r²SCAN run on Co3Te2Se2 [C2/m] finished: enthalpy of formation = -0.18 eV per atom
r²SCAN run on Gd2(CN2)NI [Cmmm] finished: enthalpy of formation = -1.32 eV per atom
r²SCAN+U+rVV10 run on W2OF8 [P2/c] finished: enthalpy of formation = -2.62 eV per atom
r²SCAN+rVV10 run on RbK2AgBr4 [Cmcm] finished: enthalpy of formation = -1.57 eV per atom
r²SCAN run on ScZr2Fe [Imm2] finished: enthalpy of formation = 0.03 eV per atom
r²SCAN run on Sr3Mg2Zn7 [R-3m] finished: enthalpy of formation = -0.18 eV per atom
r²SCAN+U run on SrCo(PO4)2 [P-1] finished: enthalpy of formation = -2.26 eV per atom
r²SCAN run on LaFe2As2 [I4/mmm] finished: enthalpy of formation = -0.72 eV per atom
r²SCAN+rVV10 run on Rb2Hg2PdBr4Cl4 [C2/m] finished: enthalpy of formation = -1.17 eV per atom
r²SCAN run on Sr2Ag3AuIn4 [P-4m2] finished: enthalpy of formation = -0.40 eV per atom
r²SCAN+rVV10 run on CaSnSeS [Pmm2] finished: enthalpy of formation = -1.40 eV per atom
r²SCAN run on Cs3PuO4(OH)2·H2O [P21/c] finished: enthalpy of formation = -1.82 eV per atom
r²SCAN run on La7Co2In3 [Cmmm] finished: enthalpy of formation = -0.34 eV per atom
r²SCAN run on EuCd2 [Imma] finished: enthalpy of formation = -0.38 eV per atom
r²SCAN run on NaCuF5 [C2/c] finished: enthalpy of formation = -1.82 eV per atom
r²SCAN run on Y2CuAu4Al3 [P-4m2] finished: enthalpy of formation = -0.67 eV per atom
r²SCAN run on Ce3N4 [R-3m] finished: enthalpy of formation = -1.58 eV per atom
r²SCAN run on Zr6NbBi2 [P-62m] finished: enthalpy of formation = -0.26 eV per atom
r²SCAN+rVV10 run on KSr2AcSe4 [P2/m] finished: enthalpy of formation = -2.20 eV per atom
r²SCAN run on TaV4Mn5 [P4/mmm] finished: enthalpy of formation = -0.18 eV per atom
r²SCAN+U run on Cu2Fe3V(PO4)6 [P1] finished: enthalpy of formation = -2.10 eV per atom
r²SCAN run on SrAgGe [P-6m2] finished: enthalpy of formation = -0.47 eV per atom
r²SCAN run on Nd3Au6Sn5 [Pmmn] finished: enthalpy of formation = -0.66 eV per atom
r²SCAN run on GaIrS [Pmn21] finished: enthalpy of formation = -0.51 eV per atom
r²SCAN run on Na6ZnF12 [R-3] finished: enthalpy of formation = -2.27 eV per atom
r²SCAN+rVV10 run on Ac4AsSe2S [P2/m] finished: enthalpy of formation = -2.14 eV per atom
r²SCAN run on BaCa3Ge2 [Pmc21] finished: enthalpy of formation = -0.70 eV per atom
r²SCAN+rVV10 run on RbCuAuBr6 [P1] finished: enthalpy of formation = -0.64 eV per atom
r²SCAN run on LaAgGa2 [Cmcm] finished: enthalpy of formation = -0.54 eV per atom
r²SCAN run on Zr6PdP2 [P-62m] finished: enthalpy of formation = -0.88 eV per atom
r²SCAN run on TlBi(SeO4)2 [R-3] finished: enthalpy of formation = -0.91 eV per atom
r²SCAN+rVV10 run on Mg2TeI2 [R-3m] finished: enthalpy of formation = -1.13 eV per atom